Computed values

With r2SCAN meta-GGA, we obtain for CrPd₉Al₂ intermetallic in P4/mmm a shear modulus of elasticity of 56.0 GPa, a tensile modulus of 152 GPa, a transverse contraction ratio of 0.36, a crystal density of 10.1 g cm⁻³, a bulk modulus B of 176 GPa and a universal anisotropy of 1.8.
With HSE06 hybrid DFT, we obtain for ScGeNbO6 in P42nm a computed Eg^dir of 3.65 eV and a computed fundamental gap including spin–orbit effects of 3.65 eV.
With HSE06 hybrid DFT, we obtain for the palladium tin germanide Pd₇SnGe₂ in I4/mmm a computed VBM–CBM gap of 0.00 eV.
With r²SCAN+rVV10, we obtain for C₁₀H₁₄Cl₆S₂Sb₂ in P2₁/c an energy above the convex hull of 60 meV/atom, a cohesive energy per atom of 4.14 eV per atom, a crystal density of 2.28 g cm⁻³ and a formation energy with SOC of -0.330 eV per atom.
With r2SCAN meta-GGA, we obtain for the strontium aluminum tin silicide SrAl₂SnSi in P3m1 an absorption cross section per unit volume of a small sphere in water from 400 to 700 nm of 6.3 μm²/μm³ and an absorption cross section per unit volume of a small sphere in water from 700 to 1350 nm of 1.9 μm²/μm³.
With r²SCAN with spin–orbit coupling, we obtain for ordered Ba₀.₈Sr₀.₂HfO₃ in R3̄m a VB spin splitting of 0.00 meV, a valence-band spin-splitting coefficient α of 0.00 eV Å, a conduction-band split-off energy of 0.27 eV, a SOC-induced conduction-band spin splitting of 0.00 meV and a spin-splitting strength α in the conduction band of 0.00 eV Å.
Calculations on the vanadium molybdenum gallium carbide VMo₃Ga₂C₂ in P3m1 with r2SCAN meta-GGA yield an absorption cross section per unit volume of a small sphere in water from 400 to 700 nm of 12 μm²/μm³ and an absorption cross section per unit volume of a small sphere in water from 700 to 1350 nm of 4.9 μm²/μm³.
Calculations on the cesium lithium protactinium telluride CsLiPaTe₄ in P2₁/m with r²SCAN+rVV10 yield a ΔEf of -1.04 eV per atom.